Computed values

formula	space group	method	alloy formation enthalpy from the P4/mmm parent compounds CsI2F and CsBr2F [meV atom⁻¹]
CsIBrF	I4/mmm	r2SCAN	-13.66